DFT results

Compound	Space group	System	Method	Strain component in the direction normal to (0001) [%]
Sc₂InGaO₆	P3̄m1	under biaxial strain of -0.8% in the (0001) plane	PBEsol	0.498
Al₂AsSb	P3m1	under biaxial strain of -3% in the (0001) plane	PBEsol	1.552
Sn₃SiSe₈	P3̄m1	under biaxial strain of -1.5% in the (0001) plane	PBE+D3(BJ)	1.384
NbMnSi	P6̄2m	under biaxial strain of +1.5% in the (0001) plane	PBEsol	-1.940
AgCrS2	R3m	-1% biaxial strain in the (0001) plane	PBEsol	0.800
MoReS₂Se₂	P6̄m2	under biaxial strain of +0.8% in the (0001) plane	PBE+D3(BJ)	-0.704
8H-ZnS	-	under biaxial strain of +2% in the (0001) plane	PBEsol	-1.259
WSiC₂	P3m1	under biaxial strain of -0.75% in the (0001) plane	PBEsol	0.423
K₂BiAsSnS₆	P3	under biaxial strain of +2% in the (0001) plane	r2SCAN	-0.873
CaCuAlSb₂	P3m1	under biaxial strain of +0.75% in the (0001) plane	PBEsol	-0.674
klockmannite CuSe	P63/mmc	-0.75% biaxial strain in the (0001) plane	r2SCAN	0.335
Hf₃Al₃C₅	P6₃/mmc	under biaxial strain of +1% in the (0001) plane	PBEsol	-0.508
Al₆PAs₂Sb₃	P3m1	under biaxial strain of +2.25% in the (0001) plane	PBEsol	-1.195
SrNi₂Ag₃	P6/mmm	under biaxial strain of -0.5% in the (0001) plane	PBEsol	0.381
HfSnSe4	P-3m1	+1.6% biaxial strain in the (0001) plane	PBE+D3(BJ)	-0.955
HfZrN₂	P6̄m2	under biaxial strain of +1.6% in the (0001) plane	PBE	-0.652
Pb2SnI6	P-3m1	+3% biaxial strain in the (0001) plane	rVV10	-3.264
Ge3Si3N8	P-6	-2% biaxial strain in the (0001) plane	PBE	0.902
CdZnTe₂	R3m	under biaxial strain of -2.25% in the (0001) plane	LDA	1.686
VMoS₂Se₂	P6̄m2	under biaxial strain of +2.4% in the (0001) plane	PBE+D3(BJ)	-0.892
CaCdZnO₃	P3m1	under biaxial strain of -1.5% in the (0001) plane	PBEsol	1.677
Co₇NiSi₈	R3	under biaxial strain of -0.75% in the (0001) plane	PBEsol	0.582
TaNbN₂	P6̄m2	under biaxial strain of +1% in the (0001) plane	PBE	-0.515
K₅CuSe₃	P6̄2m	under biaxial strain of +1.5% in the (0001) plane	PBEsol	-0.079